{"compound": "In3BNP3", "space_group": "Amm2", "method": "PET-OMAD-S (machine-learned potential)", "volume per atom [Å³/atom]": 19.0}
{"compound": "Hf2LaKO6", "space_group": "Imm2", "method": "SevenNet-0 (machine-learned potential)", "volume per atom [Å³/atom]": 13.9}
{"compound": "Au2PbP2", "space_group": "Cmcm", "system": "neutral P vacancy, 30-atom cell, from the pure elements", "method": "rev-vdW-DF2", "remark": "doubtful: it includes the strain energy of another functional's geometry", "defect formation energy [eV]": 2.17}
{"compound": "CaF2-type CoSi2", "system": "(111) slab, 9.2 Å thick film", "method": "PBEsol", "vacuum work function [eV]": 5.25, "measured": "CoSi2 (Fm-3m): work function 4.62 eV (polycrystal)"}